Calculated properties

With r2SCAN meta-GGA, we obtain for the (10$\bar{1}$) facet of zirconium titanium nitride (Zr$_5$TiN$_6$) (C2/m, monoclinic) a specific surface energy of 1.54 J m⁻².